Relaxed structures from a DFT study of these cases:
- MoOCl4 adsorbed on aminated monoclinic HfO2(001), with 3.8 bridging NH2 and 3.8 bridging OH per nm²
- the reaction MoOCl4 → MoOCl3* + Cl* on aminated monoclinic HfO2(001), with 3.8 bridging NH2 and 3.8 bridging OH per nm²
- the reaction O-H* + MoOCl4 → O-MoOCl3* + HCl on aminated monoclinic HfO2(001), with 3.8 bridging NH2 and 3.8 bridging OH per nm²

They can include metastable forms and reference structures, such as a clean host or a free molecule. Learned potentials proposed many of the starting structures, and made any amorphous part.

A slab (Cl4H24Hf32MoN8O65), relaxed in r2SCAN+rVV10 with the first 40 atoms held:
134
Lattice="10.179 0 0 0 10.3684 0 0 0 32.5" pbc="T T F"
H 4.284 1.05 6.001
H 9.374 1.047 6
H 4.287 6.232 6
H 9.374 6.232 6.001
H 3.098 2.048 6.49
H 8.188 2.046 6.488
H 3.101 7.232 6.486
H 8.187 7.23 6.488
N 3.767 1.36 6.815
N 8.857 1.359 6.814
N 3.769 6.544 6.813
N 8.856 6.543 6.814
O 4.429 3.962 7.258
O 9.518 3.962 7.258
O 4.428 9.146 7.258
O 9.518 9.146 7.258
H 0.518 0.019 7.366
H 5.608 0.019 7.366
H 0.519 5.203 7.366
H 5.607 5.203 7.37
O 1.145 0.739 7.639
O 6.234 0.739 7.64
O 1.146 5.924 7.638
O 6.234 5.924 7.642
Hf 2.993 4.974 8.156
Hf 8.082 4.974 8.157
Hf 2.992 10.158 8.157
Hf 8.082 10.158 8.157
Hf 5.071 2.412 8.382
Hf 10.161 2.412 8.382
Hf 5.071 7.597 8.382
Hf 10.16 7.596 8.382
O 1.775 3.385 8.637
O 6.864 3.384 8.637
O 1.775 8.568 8.637
O 6.864 8.569 8.637
O 3.574 1.24 9.471
O 8.664 1.239 9.47
O 3.574 6.424 9.47
O 8.663 6.423 9.471
O 4.036 3.895 9.771
O 9.129 3.893 9.768
O 4.036 9.083 9.782
O 9.13 9.078 9.777
O 0.794 1.674 10.314
O 5.867 1.694 10.334
O 0.79 6.864 10.308
O 5.87 6.881 10.329
Hf 2.464 2.773 10.655
Hf 7.555 2.776 10.653
Hf 2.46 7.961 10.657
Hf 7.55 7.967 10.662
Hf 4.705 0.221 11.122
Hf 9.794 0.22 11.11
Hf 4.697 5.407 11.102
Hf 9.781 5.413 11.1
O 1.303 4.279 11.372
O 6.411 4.303 11.355
O 1.315 9.468 11.395
O 6.417 9.497 11.367
O 8.223 1.332 12.048
O 3.13 6.52 12.036
O 8.214 6.52 12.045
O 3.12 1.336 12.084
O 3.615 3.841 12.321
O 8.711 3.844 12.321
O 3.622 9.032 12.347
O 8.719 9.034 12.343
O 0.371 0.903 12.984
O 5.425 0.859 13.026
O 5.424 6.044 13.004
O 0.364 6.096 12.964
Hf 2.055 4.962 13.245
Hf 7.14 4.943 13.257
Hf 2.061 10.141 13.294
Hf 7.161 10.136 13.292
Hf 4.269 2.391 13.728
Hf 9.359 2.383 13.705
Hf 4.313 7.591 13.716
Hf 9.375 7.579 13.727
O 5.955 3.465 14.01
O 6.023 8.616 13.993
O 0.85 3.525 14.074
O 0.884 8.689 14.067
O 7.805 1.283 14.615
O 2.722 6.462 14.587
O 7.795 6.455 14.599
O 2.655 1.274 14.732
O 3.157 3.941 14.88
O 8.255 3.925 14.884
O 3.217 9.14 14.934
O 8.298 9.135 14.945
O 10.107 6.883 15.65
O 4.915 1.813 15.694
O 10.082 1.756 15.662
O 4.97 6.991 15.733
Hf 1.696 7.904 15.936
Hf 1.606 2.81 15.952
Hf 6.74 2.751 15.969
Hf 6.788 7.932 15.974
Hf 3.744 5.394 16.207
Hf 8.822 5.374 16.213
Hf 3.78 0.224 16.297
Hf 8.846 0.234 16.333
O 5.59 9.614 16.552
O 0.5 4.438 16.727
O 5.588 4.451 16.675
O 0.417 9.376 16.736
H 6.198 10.331 16.903
H 1.122 5.158 17.018
H 6.213 5.155 16.987
O 7.283 1.183 17.078
O 2.311 6.403 17.124
O 7.425 6.41 17.129
O 2.208 1.176 17.333
N 2.953 3.788 17.497
N 8.022 3.797 17.521
N 2.992 8.971 17.635
N 7.958 9.017 17.611
H 0.404 9.308 17.711
H 3.693 3.16 17.8
H 3.853 8.456 17.822
H 8.71 3.135 17.87
H 8.549 8.306 18.026
H 2.467 4.07 18.343
H 7.503 4.103 18.337
H 2.397 8.635 18.39
H 7.407 9.393 18.377
Cl 4.606 1.204 18.681
Cl 9.921 1.387 18.671
Mo 2.184 0.659 19.175
Cl 0.718 9.197 19.8
O 2.109 2.016 20.118
Cl 3.442 9.842 20.779

A slab (Cl4H24Hf32MoN8O65), relaxed in r2SCAN+rVV10 with the first 40 atoms held:
134
Lattice="10.179 0 0 0 10.3684 0 0 0 32.5" pbc="T T F"
H 4.284 1.05 6.001
H 9.374 1.047 6
H 4.287 6.232 6
H 9.374 6.232 6.001
H 3.098 2.048 6.49
H 8.188 2.046 6.488
H 3.101 7.232 6.486
H 8.187 7.23 6.488
N 3.767 1.36 6.815
N 8.857 1.359 6.814
N 3.769 6.544 6.813
N 8.856 6.543 6.814
O 4.429 3.962 7.258
O 9.518 3.962 7.258
O 4.428 9.146 7.258
O 9.518 9.146 7.258
H 0.518 0.019 7.366
H 5.608 0.019 7.366
H 0.519 5.203 7.366
H 5.607 5.203 7.37
O 1.145 0.739 7.639
O 6.234 0.739 7.64
O 1.146 5.924 7.638
O 6.234 5.924 7.642
Hf 2.993 4.974 8.156
Hf 8.082 4.974 8.157
Hf 2.992 10.158 8.157
Hf 8.082 10.158 8.157
Hf 5.071 2.412 8.382
Hf 10.161 2.412 8.382
Hf 5.071 7.597 8.382
Hf 10.16 7.596 8.382
O 1.775 3.385 8.637
O 6.864 3.384 8.637
O 1.775 8.568 8.637
O 6.864 8.569 8.637
O 3.574 1.24 9.471
O 8.664 1.239 9.47
O 3.574 6.424 9.47
O 8.663 6.423 9.471
O 4.039 3.897 9.773
O 9.128 3.897 9.773
O 4.04 9.082 9.774
O 9.126 9.081 9.776
O 0.781 1.691 10.328
O 5.873 1.688 10.327
O 0.782 6.875 10.327
O 5.871 6.875 10.327
Hf 2.464 2.776 10.656
Hf 7.554 2.776 10.657
Hf 2.464 7.96 10.656
Hf 7.551 7.961 10.66
Hf 4.702 0.221 11.112
Hf 9.787 0.223 11.11
Hf 4.697 5.407 11.109
Hf 9.786 5.407 11.11
O 1.319 4.3 11.366
O 6.408 4.298 11.368
O 1.323 9.487 11.362
O 6.411 9.482 11.376
O 3.13 1.332 12.046
O 8.216 1.333 12.05
O 3.128 6.517 12.045
O 8.216 6.519 12.048
O 3.622 3.84 12.328
O 8.712 3.839 12.328
O 3.628 9.023 12.329
O 8.715 9.027 12.339
O 0.34 0.867 13.012
O 5.433 0.869 13.017
O 0.335 6.05 13.013
O 5.432 6.056 13.01
Hf 2.054 4.949 13.265
Hf 7.147 4.95 13.267
Hf 2.055 10.128 13.266
Hf 7.153 10.137 13.282
Hf 4.279 2.398 13.716
Hf 9.376 2.399 13.72
Hf 4.294 7.587 13.719
Hf 9.376 7.588 13.724
O 0.891 3.468 14.03
O 5.971 3.473 14.032
O 0.907 8.628 14.011
O 5.991 8.651 14.04
O 2.701 1.273 14.607
O 7.8 1.282 14.623
O 2.719 6.457 14.607
O 7.796 6.464 14.614
O 3.184 3.937 14.899
O 8.272 3.943 14.894
O 3.192 9.12 14.897
O 8.288 9.136 14.929
O 4.943 1.82 15.745
O 10.046 1.825 15.738
O 10.06 6.986 15.743
O 4.97 6.995 15.751
Hf 1.678 2.753 15.982
Hf 6.749 2.76 15.972
Hf 1.688 7.923 15.971
Hf 6.771 7.947 15.991
Hf 3.745 0.207 16.225
Hf 3.757 5.39 16.225
Hf 8.84 5.398 16.222
Hf 8.84 0.238 16.275
O 0.534 9.606 16.626
O 0.52 4.443 16.694
O 5.617 4.452 16.708
O 5.603 9.63 16.693
H 1.143 5.156 16.997
H 6.24 5.167 17.005
H 1.141 10.318 16.955
H 6.222 10.361 16.98
O 2.305 1.217 17.134
O 7.327 1.217 17.128
O 2.322 6.395 17.138
O 7.417 6.413 17.147
N 8.075 3.801 17.54
N 2.986 3.808 17.556
N 2.975 8.994 17.554
N 8.062 9.008 17.586
H 8.781 3.13 17.818
H 3.655 3.118 17.877
H 3.645 8.307 17.881
H 8.726 8.316 17.915
H 2.476 4.118 18.375
H 7.573 4.056 18.383
H 2.449 9.291 18.369
H 7.526 9.297 18.397
O 9.736 0.999 18.472
Mo 9.971 1.246 20.104
Cl 0.331 3.48 20.14
Cl 2 0.849 20.53
Cl 7.932 1.858 20.925
Cl 9.556 9.521 20.936

A slab (Cl4H24Hf32MoN8O65), relaxed in r2SCAN+rVV10 with the first 40 atoms held:
134
Lattice="10.179 0 0 0 10.3684 0 0 0 32.5" pbc="T T F"
H 4.284 1.05 6.001
H 9.374 1.047 6
H 4.287 6.232 6
H 9.374 6.232 6.001
H 3.098 2.048 6.49
H 8.188 2.046 6.488
H 3.101 7.232 6.486
H 8.187 7.23 6.488
N 3.767 1.36 6.815
N 8.857 1.359 6.814
N 3.769 6.544 6.813
N 8.856 6.543 6.814
O 4.429 3.962 7.258
O 9.518 3.962 7.258
O 4.428 9.146 7.258
O 9.518 9.146 7.258
H 0.518 0.019 7.366
H 5.608 0.019 7.366
H 0.519 5.203 7.366
H 5.607 5.203 7.37
O 1.145 0.739 7.639
O 6.234 0.739 7.64
O 1.146 5.924 7.638
O 6.234 5.924 7.642
Hf 2.993 4.974 8.156
Hf 8.082 4.974 8.157
Hf 2.992 10.158 8.157
Hf 8.082 10.158 8.157
Hf 5.071 2.412 8.382
Hf 10.161 2.412 8.382
Hf 5.071 7.597 8.382
Hf 10.16 7.596 8.382
O 1.775 3.385 8.637
O 6.864 3.384 8.637
O 1.775 8.568 8.637
O 6.864 8.569 8.637
O 3.574 1.24 9.471
O 8.664 1.239 9.47
O 3.574 6.424 9.47
O 8.663 6.423 9.471
O 4.036 3.896 9.772
O 9.13 3.896 9.768
O 4.038 9.084 9.775
O 9.133 9.081 9.769
O 0.785 1.692 10.329
O 5.864 1.698 10.335
O 0.781 6.877 10.33
O 5.868 6.882 10.332
Hf 2.467 2.775 10.66
Hf 7.555 2.772 10.651
Hf 2.462 7.966 10.659
Hf 7.553 7.964 10.653
Hf 4.696 0.223 11.118
Hf 9.798 0.217 11.108
Hf 4.696 5.405 11.105
Hf 9.785 5.405 11.104
O 6.416 9.504 11.347
O 1.316 4.291 11.368
O 6.416 4.305 11.351
O 1.336 9.499 11.369
O 8.225 1.331 12.042
O 3.128 6.519 12.039
O 8.219 6.517 12.039
O 3.112 1.337 12.093
O 3.622 3.836 12.328
O 8.715 3.833 12.317
O 3.628 9.031 12.331
O 8.72 9.025 12.314
O 0.346 0.86 13.022
O 5.416 0.856 13.025
O 0.335 6.035 13.007
O 5.423 6.035 13.008
Hf 2.058 4.946 13.258
Hf 7.141 4.939 13.252
Hf 2.07 10.144 13.296
Hf 7.151 10.136 13.258
Hf 4.267 2.391 13.747
Hf 9.373 2.393 13.708
Hf 4.306 7.592 13.703
Hf 9.384 7.585 13.699
O 5.965 3.458 14.009
O 0.941 8.608 13.972
O 6.025 8.607 13.969
O 0.892 3.462 14.054
O 7.801 1.279 14.598
O 2.722 6.461 14.587
O 7.805 6.452 14.588
O 2.66 1.268 14.761
O 3.166 3.937 14.896
O 8.27 3.931 14.877
O 3.242 9.144 14.911
O 8.298 9.133 14.877
O 4.946 1.815 15.709
O 10.052 1.813 15.732
O 4.973 7.007 15.73
O 10.046 7.019 15.711
Hf 1.695 7.919 15.923
Hf 6.802 7.916 15.946
Hf 1.609 2.817 16.013
Hf 6.761 2.763 15.972
Hf 8.83 0.221 16.226
Hf 3.756 5.404 16.198
Hf 8.837 5.398 16.198
Hf 3.817 0.202 16.297
O 0.538 9.606 16.544
O 5.653 9.618 16.543
O 0.553 4.54 16.591
O 5.604 4.458 16.658
H 1.176 5.256 16.927
H 6.249 10.325 16.919
H 6.228 5.164 16.973
H 1.078 10.245 17.043
O 7.372 1.218 17.101
O 2.304 6.4 17.105
O 7.412 6.405 17.119
O 2.286 1.181 17.378
N 2.992 3.829 17.518
N 8.044 3.829 17.508
N 2.978 8.943 17.546
N 8.065 9.004 17.533
H 8.689 3.115 17.83
H 3.751 3.225 17.82
H 3.725 8.289 17.769
H 8.737 8.323 17.871
H 7.55 4.144 18.336
H 2.513 4.138 18.357
H 2.391 8.916 18.376
H 7.553 9.32 18.351
Cl 4.727 1.178 18.694
Cl 0.334 2.417 18.858
Mo 2.351 1.047 19.345
Cl 0.558 9.92 19.702
O 2.623 2.328 20.36
Cl 3.331 9.876 20.808

A slab (Cl4H24Hf32MoN8O65), relaxed in r2SCAN+rVV10 with the first 40 atoms held:
134
Lattice="10.179 0 0 0 10.3684 0 0 0 32.5" pbc="T T F"
H 4.284 1.05 6.001
H 9.374 1.047 6
H 4.287 6.232 6
H 9.374 6.232 6.001
H 3.098 2.048 6.49
H 8.188 2.046 6.488
H 3.101 7.232 6.486
H 8.187 7.23 6.488
N 3.767 1.36 6.815
N 8.857 1.359 6.814
N 3.769 6.544 6.813
N 8.856 6.543 6.814
O 4.429 3.962 7.258
O 9.518 3.962 7.258
O 4.428 9.146 7.258
O 9.518 9.146 7.258
H 0.518 0.019 7.366
H 5.608 0.019 7.366
H 0.519 5.203 7.366
H 5.607 5.203 7.37
O 1.145 0.739 7.639
O 6.234 0.739 7.64
O 1.146 5.924 7.638
O 6.234 5.924 7.642
Hf 2.993 4.974 8.156
Hf 8.082 4.974 8.157
Hf 2.992 10.158 8.157
Hf 8.082 10.158 8.157
Hf 5.071 2.412 8.382
Hf 10.161 2.412 8.382
Hf 5.071 7.597 8.382
Hf 10.16 7.596 8.382
O 1.775 3.385 8.637
O 6.864 3.384 8.637
O 1.775 8.568 8.637
O 6.864 8.569 8.637
O 3.574 1.24 9.471
O 8.664 1.239 9.47
O 3.574 6.424 9.47
O 8.663 6.423 9.471
O 4.038 3.897 9.773
O 9.127 3.897 9.773
O 4.04 9.082 9.773
O 9.126 9.081 9.776
O 0.782 1.691 10.326
O 5.873 1.688 10.326
O 0.782 6.875 10.326
O 5.872 6.874 10.327
Hf 2.464 2.776 10.656
Hf 7.553 2.776 10.657
Hf 2.464 7.96 10.656
Hf 7.551 7.961 10.66
Hf 4.701 0.222 11.112
Hf 9.787 0.223 11.11
Hf 4.697 5.407 11.109
Hf 9.786 5.408 11.11
O 1.319 4.3 11.366
O 6.407 4.298 11.369
O 1.322 9.486 11.363
O 6.412 9.483 11.376
O 3.13 1.333 12.045
O 8.216 1.334 12.049
O 3.128 6.518 12.045
O 8.216 6.52 12.048
O 3.622 3.84 12.33
O 8.712 3.841 12.329
O 3.628 9.023 12.329
O 8.715 9.027 12.339
O 0.341 0.868 13.01
O 5.433 0.871 13.017
O 0.336 6.053 13.013
O 5.433 6.057 13.009
Hf 2.054 4.95 13.266
Hf 7.147 4.952 13.268
Hf 2.056 10.13 13.266
Hf 7.153 10.138 13.281
Hf 4.281 2.399 13.718
Hf 9.376 2.399 13.719
Hf 4.293 7.586 13.719
Hf 9.377 7.589 13.726
O 0.89 3.47 14.031
O 5.973 3.475 14.035
O 0.904 8.635 14.018
O 5.99 8.651 14.037
O 2.703 1.274 14.606
O 7.799 1.284 14.622
O 2.718 6.457 14.608
O 7.796 6.465 14.614
O 3.183 3.937 14.902
O 8.273 3.944 14.897
O 3.192 9.12 14.897
O 8.287 9.137 14.927
O 4.946 1.82 15.746
O 10.048 1.822 15.731
O 4.969 6.994 15.748
O 10.059 6.987 15.746
Hf 1.677 2.755 15.981
Hf 6.751 2.763 15.979
Hf 1.687 7.926 15.976
Hf 6.769 7.948 15.988
Hf 3.747 0.206 16.224
Hf 3.755 5.391 16.226
Hf 8.84 5.395 16.225
Hf 8.839 0.24 16.27
O 0.532 9.61 16.634
O 0.52 4.441 16.7
O 5.613 4.454 16.709
O 5.607 9.63 16.691
H 1.143 5.157 16.995
H 6.236 5.171 17.004
H 1.143 10.323 16.955
H 6.227 10.362 16.976
O 2.302 1.215 17.128
O 7.329 1.212 17.126
O 2.32 6.395 17.138
O 7.409 6.413 17.141
N 8.071 3.808 17.547
N 2.983 3.808 17.56
N 2.981 8.998 17.553
N 8.067 9.003 17.584
H 3.651 3.118 17.883
H 8.757 3.126 17.85
H 3.65 8.308 17.876
H 8.742 8.319 17.91
H 2.469 4.117 18.378
H 7.567 4.097 18.377
H 2.459 9.293 18.371
H 7.536 9.293 18.398
O 9.733 1.033 18.471
Mo 9.975 0.902 20.116
Cl 0.451 9.077 20.316
Cl 1.98 1.444 20.481
Cl 9.462 3.016 20.84
Cl 7.961 0.252 20.979

A slab (Cl4H24Hf32MoN8O65), relaxed in r2SCAN+rVV10 with the first 40 atoms held:
134
Lattice="10.179 0 0 0 10.3684 0 0 0 32.5" pbc="T T F"
H 4.284 1.05 6.001
H 9.374 1.047 6
H 4.287 6.232 6
H 9.374 6.232 6.001
H 3.098 2.048 6.49
H 8.188 2.046 6.488
H 3.101 7.232 6.486
H 8.187 7.23 6.488
N 3.767 1.36 6.815
N 8.857 1.359 6.814
N 3.769 6.544 6.813
N 8.856 6.543 6.814
O 4.429 3.962 7.258
O 9.518 3.962 7.258
O 4.428 9.146 7.258
O 9.518 9.146 7.258
H 0.518 0.019 7.366
H 5.608 0.019 7.366
H 0.519 5.203 7.366
H 5.607 5.203 7.37
O 1.145 0.739 7.639
O 6.234 0.739 7.64
O 1.146 5.924 7.638
O 6.234 5.924 7.642
Hf 2.993 4.974 8.156
Hf 8.082 4.974 8.157
Hf 2.992 10.158 8.157
Hf 8.082 10.158 8.157
Hf 5.071 2.412 8.382
Hf 10.161 2.412 8.382
Hf 5.071 7.597 8.382
Hf 10.16 7.596 8.382
O 1.775 3.385 8.637
O 6.864 3.384 8.637
O 1.775 8.568 8.637
O 6.864 8.569 8.637
O 3.574 1.24 9.471
O 8.664 1.239 9.47
O 3.574 6.424 9.47
O 8.663 6.423 9.471
O 4.033 3.895 9.793
O 9.134 3.898 9.769
O 4.038 9.082 9.772
O 9.127 9.078 9.772
O 0.781 1.695 10.328
O 5.874 1.688 10.32
O 0.783 6.879 10.326
O 5.87 6.872 10.325
Hf 7.55 2.782 10.646
Hf 2.455 2.782 10.672
Hf 2.468 7.96 10.656
Hf 7.553 7.957 10.655
Hf 4.692 0.23 11.106
Hf 9.788 0.218 11.104
Hf 4.697 5.411 11.117
Hf 9.806 5.403 11.109
O 1.347 4.321 11.375
O 6.405 4.301 11.361
O 1.322 9.483 11.36
O 6.402 9.481 11.365
O 8.216 1.338 12.037
O 8.234 6.518 12.041
O 3.128 1.345 12.052
O 3.124 6.518 12.059
O 8.713 3.843 12.308
O 3.624 9.025 12.327
O 8.709 9.028 12.33
O 3.63 3.862 12.406
O 0.342 0.864 12.996
O 5.425 0.88 13.003
O 0.354 6.047 13.021
O 5.445 6.068 12.998
Hf 2.082 4.978 13.318
Hf 7.149 4.952 13.262
Hf 2.062 10.131 13.259
Hf 7.128 10.114 13.266
Hf 9.342 2.382 13.667
Hf 4.291 7.582 13.725
Hf 9.375 7.578 13.714
Hf 4.309 2.403 13.755
O 0.907 3.437 13.967
O 5.998 3.462 14.021
O 5.983 8.65 14.039
O 0.889 8.665 14.031
O 2.692 1.276 14.616
O 7.794 1.252 14.591
O 7.806 6.445 14.598
O 2.737 6.482 14.642
O 8.306 3.917 14.874
O 3.197 9.15 14.905
O 8.27 9.092 14.908
O 3.175 3.965 15.102
O 5.002 1.779 15.714
O 10.034 1.778 15.684
O 4.973 6.989 15.713
O 10.068 6.994 15.714
Hf 1.595 2.725 15.862
Hf 6.801 2.744 15.975
Hf 6.778 7.914 16.01
Hf 1.678 7.959 15.969
Hf 3.746 0.243 16.25
Hf 8.817 0.179 16.22
Hf 8.886 5.378 16.208
Hf 3.812 5.486 16.424
O 5.649 4.391 16.632
O 0.62 4.412 16.696
O 5.589 9.627 16.679
O 0.52 9.664 16.696
H 1.214 5.214 16.906
H 6.207 10.33 17.002
O 7.425 1.217 17.132
H 6.216 5.034 17.109
O 2.187 6.393 17.112
O 7.509 6.408 17.114
H 1.105 10.339 17.09
O 2.423 1.452 17.167
N 8.135 3.804 17.528
N 2.937 9.043 17.56
N 8.05 9.004 17.574
H 8.783 3.091 17.844
H 8.687 8.294 17.916
H 3.63 8.38 17.904
H 3.414 3.061 18.067
N 3.156 4.042 18.184
H 2.14 4.051 18.272
H 7.632 4.104 18.357
H 2.401 9.302 18.382
H 7.524 9.325 18.379
Cl 4.856 6.457 18.729
Cl 5.542 3.206 19.634
Cl 1.923 5.954 20.144
Mo 3.707 4.52 20.197
O 2.89 3.296 20.967
Cl 4.829 5.54 21.892

A slab (Cl4H24Hf32MoN8O65), relaxed in r2SCAN+rVV10 with the first 40 atoms held:
134
Lattice="10.179 0 0 0 10.3684 0 0 0 32.5" pbc="T T F"
H 4.284 1.05 6.001
H 9.374 1.047 6
H 4.287 6.232 6
H 9.374 6.232 6.001
H 3.098 2.048 6.49
H 8.188 2.046 6.488
H 3.101 7.232 6.486
H 8.187 7.23 6.488
N 3.767 1.36 6.815
N 8.857 1.359 6.814
N 3.769 6.544 6.813
N 8.856 6.543 6.814
O 4.429 3.962 7.258
O 9.518 3.962 7.258
O 4.428 9.146 7.258
O 9.518 9.146 7.258
H 0.518 0.019 7.366
H 5.608 0.019 7.366
H 0.519 5.203 7.366
H 5.607 5.203 7.37
O 1.145 0.739 7.639
O 6.234 0.739 7.64
O 1.146 5.924 7.638
O 6.234 5.924 7.642
Hf 2.993 4.974 8.156
Hf 8.082 4.974 8.157
Hf 2.992 10.158 8.157
Hf 8.082 10.158 8.157
Hf 5.071 2.412 8.382
Hf 10.161 2.412 8.382
Hf 5.071 7.597 8.382
Hf 10.16 7.596 8.382
O 1.775 3.385 8.637
O 6.864 3.384 8.637
O 1.775 8.568 8.637
O 6.864 8.569 8.637
O 3.574 1.24 9.471
O 8.664 1.239 9.47
O 3.574 6.424 9.47
O 8.663 6.423 9.471
O 4.038 3.897 9.776
O 9.129 3.898 9.773
O 4.038 9.082 9.774
O 9.128 9.081 9.773
O 0.782 1.692 10.329
O 5.872 1.689 10.327
O 0.781 6.876 10.329
O 5.871 6.874 10.328
Hf 2.463 2.777 10.659
Hf 7.554 2.776 10.655
Hf 2.464 7.96 10.656
Hf 7.554 7.959 10.657
Hf 4.696 0.223 11.109
Hf 9.787 0.221 11.108
Hf 4.698 5.407 11.111
Hf 9.79 5.406 11.112
O 1.324 4.304 11.369
O 6.41 4.3 11.367
O 1.321 9.484 11.367
O 6.407 9.48 11.369
O 3.127 1.333 12.047
O 8.218 1.333 12.043
O 3.127 6.517 12.048
O 8.217 6.517 12.052
O 3.625 3.841 12.338
O 8.716 3.839 12.324
O 3.624 9.022 12.33
O 8.713 9.021 12.327
O 0.338 0.864 13.013
O 5.427 0.868 13.012
O 0.338 6.049 13.022
O 5.43 6.054 13.015
Hf 7.146 4.948 13.268
Hf 2.062 4.954 13.275
Hf 2.057 10.133 13.267
Hf 7.144 10.131 13.265
Hf 4.289 2.4 13.723
Hf 9.381 2.404 13.712
Hf 4.287 7.585 13.723
Hf 9.371 7.584 13.723
O 0.908 3.456 14.02
O 5.989 3.457 14.022
O 0.89 8.647 14.029
O 5.978 8.653 14.042
O 2.707 1.278 14.613
O 7.805 1.279 14.601
O 2.716 6.463 14.616
O 7.786 6.463 14.625
O 3.195 3.948 14.922
O 8.285 3.947 14.887
O 3.187 9.127 14.898
O 8.272 9.123 14.889
O 4.969 1.806 15.742
O 10.056 1.821 15.745
O 4.955 7 15.76
O 10.032 7.014 15.758
Hf 6.779 2.744 15.97
Hf 1.676 2.76 15.976
Hf 1.67 7.946 15.98
Hf 6.766 7.937 15.993
Hf 3.754 0.212 16.227
Hf 8.844 0.208 16.214
Hf 8.832 5.397 16.233
Hf 3.755 5.405 16.256
O 5.619 4.424 16.67
O 0.527 4.454 16.664
O 0.533 9.648 16.682
O 5.613 9.627 16.699
H 1.146 5.187 16.947
H 6.231 5.137 16.994
H 6.237 10.342 16.999
H 1.15 10.361 16.991
O 2.33 1.245 17.143
O 7.404 1.206 17.127
O 2.255 6.389 17.115
O 7.375 6.389 17.168
N 8.113 3.788 17.517
N 2.974 9.004 17.547
N 8.102 8.989 17.526
N 2.976 3.818 17.597
H 8.806 3.097 17.783
H 8.778 8.3 17.834
H 3.642 3.134 17.938
H 3.666 8.335 17.867
H 7.601 4.009 18.362
H 2.421 4.104 18.396
H 2.462 9.298 18.37
H 7.595 9.278 18.354
Cl 4.271 6.289 19.242
Cl 6.16 3.981 20.221
Cl 6.21 8.559 20.259
Cl 8.433 6.244 20.491
Mo 6.157 6.27 20.557
O 5.676 6.26 22.135

A slab (Cl3H23Hf32MoN8O65), relaxed in r2SCAN+rVV10 with the first 40 atoms held:
132
Lattice="10.179 0 0 0 10.3684 0 0 0 32.5" pbc="T T F"
H 9.373 1.047 6
H 4.284 1.05 6.001
H 4.287 6.232 6
H 9.374 6.232 6.001
H 3.098 2.048 6.49
H 8.188 2.046 6.488
H 3.101 7.231 6.486
H 8.187 7.23 6.488
N 3.767 1.36 6.815
N 8.857 1.359 6.814
N 3.769 6.543 6.813
N 8.856 6.543 6.815
O 4.429 3.962 7.258
O 9.518 3.962 7.258
O 4.428 9.146 7.258
O 9.518 9.146 7.258
H 0.518 0.019 7.366
H 5.608 0.019 7.366
H 0.519 5.203 7.366
H 5.607 5.203 7.37
O 1.145 0.739 7.639
O 6.234 0.739 7.64
O 1.146 5.925 7.638
O 6.234 5.923 7.642
Hf 2.993 4.974 8.156
Hf 8.082 4.974 8.157
Hf 2.992 10.159 8.157
Hf 8.082 10.158 8.157
Hf 5.071 2.413 8.383
Hf 10.161 2.412 8.382
Hf 5.071 7.597 8.383
Hf 10.16 7.596 8.383
O 1.775 3.385 8.637
O 6.864 3.384 8.637
O 1.775 8.568 8.637
O 6.864 8.569 8.637
O 3.574 1.24 9.471
O 8.664 1.239 9.47
O 3.574 6.424 9.47
O 8.663 6.423 9.471
O 4.042 3.898 9.772
O 9.127 3.9 9.778
O 4.039 9.079 9.769
O 9.127 9.079 9.774
O 0.782 1.696 10.329
O 5.872 1.692 10.322
O 0.776 6.879 10.334
O 5.875 6.872 10.329
Hf 2.465 2.78 10.659
Hf 7.549 2.784 10.656
Hf 2.465 7.957 10.65
Hf 7.556 7.957 10.66
Hf 4.697 0.222 11.099
Hf 9.789 0.222 11.102
Hf 4.704 5.402 11.111
Hf 9.789 5.407 11.121
O 1.325 4.314 11.357
O 6.417 4.309 11.38
O 1.323 9.486 11.355
O 6.41 9.478 11.359
O 3.13 1.33 12.042
O 8.217 1.338 12.032
O 3.133 6.516 12.041
O 8.207 6.522 12.09
O 3.631 3.841 12.324
O 8.711 3.848 12.336
O 3.621 9.02 12.321
O 8.715 9.022 12.335
O 0.329 0.857 13.007
O 5.443 0.868 12.981
O 0.331 6.041 13.031
O 5.437 6.06 13.024
Hf 7.161 10.153 13.246
Hf 2.065 4.943 13.274
Hf 7.153 4.963 13.296
Hf 2.043 10.121 13.259
Hf 4.299 2.382 13.71
Hf 9.381 2.41 13.705
Hf 4.258 7.574 13.705
Hf 9.37 7.575 13.75
O 0.924 3.426 13.986
O 6.012 3.452 14.006
O 0.879 8.639 14.022
O 5.968 8.675 14.043
O 2.699 1.26 14.592
O 7.829 1.268 14.58
O 2.731 6.449 14.595
O 7.752 6.464 14.744
O 3.206 3.919 14.888
O 8.319 3.966 14.92
O 3.176 9.104 14.887
O 8.253 9.134 14.91
O 4.968 1.753 15.676
O 10.058 1.819 15.739
O 4.982 7.022 15.747
O 10.03 6.998 15.728
Hf 6.693 8.035 15.918
Hf 1.709 2.736 15.955
Hf 6.694 2.863 16.006
Hf 1.688 7.894 15.991
Hf 3.733 0.201 16.205
Hf 8.815 0.281 16.186
Hf 3.862 5.311 16.247
Hf 8.894 5.365 16.291
O 0.561 4.467 16.531
O 5.57 4.348 16.641
O 0.458 9.613 16.701
O 5.631 9.686 16.669
H 6.244 0.065 16.945
H 1.19 5.18 16.862
H 1.092 10.311 17.001
O 2.315 1.211 17.123
O 7.388 1.238 17.128
O 2.342 6.365 17.095
O 7.338 6.467 17.356
N 2.947 8.989 17.525
N 2.936 3.807 17.566
N 8.084 3.829 17.58
N 8.018 8.956 17.663
H 3.593 8.271 17.831
H 8.747 3.139 17.915
H 8.983 8.706 17.878
H 3.556 3.114 17.966
H 2.386 4.184 18.33
H 7.497 4.065 18.372
H 2.449 9.292 18.355
H 7.706 9.636 18.351
Cl 9.847 6.481 18.75
Mo 7.489 6.973 19.127
Cl 5.388 7.837 19.342
O 7.27 5.549 19.969
Cl 8.296 8.378 20.772
